r²SCAN predicts that monoclinic OsP2Pd6Pt9 (C2/m, monoclinic) has a density of 16.42 g/cm³, a cohesive energy of 5.21 eV/atom and a states at Fermi level of 0.765 per eV per atom. r2SCAN+rVV10 predicts that orthorhombic AgCrKO4 (Cmcm, orthorhombic) has a volume of 14.9 Å³ per atom. HSE06 gives orthorhombic HInSSe (Cmc2_1, orthorhombic) a calculated least direct gap of 2.23 eV. r²SCAN gives K3Ca2SbO6 (C2/m) a magnetic moment of 0.00 μB per atom. r2SCAN+rVV10 gives rhombohedral Ga2Se3 (gallium sesquiselenide) (R3m, rhombohedral) a density of 5.34 g/cm³ and an energy above competing phases of 77 meV/atom. r²SCAN predicts that rhombohedral BaS2Sr (R-3m, rhombohedral) has an electronic permittivity by r2SCAN of 4.37. HSE06, on the structure from r2SCAN, of the electrons alone, at long wavelengths gives tetragonal ZnC4O4 (zinc squarate) (I-4, tetragonal) a birefringence in HSE06 of 0.486 and a refractive index in HSE06 of 1.768. r2SCAN+D4 gives monoclinic SbOCl (antimony chloride oxide) (C2/m, monoclinic) a magnetic moment of 0.00 μB per atom. DD-r2SCANH with spin-orbit coupling predicts that monoclinic I2NO2Rb3 (C2, monoclinic) has an excess of the least direct gap over the band gap by DD-r2SCANH of 0.03 eV. r²SCAN predicts that monoclinic AsCaClO2 (P2_1/m, monoclinic) has a calculated Kane energy of the transition across the least direct gap of 0.26 eV. r²SCAN predicts that tetragonal RuSiTh (P4/nmm, tetragonal) has a formation energy of -0.86 eV per atom. r²SCAN gives tetragonal CuSb3Zr2 (P-4m2, tetragonal) a resistivity at 300 K of a square wire 8 nm wide in r2SCAN of 52.1 μΩ cm.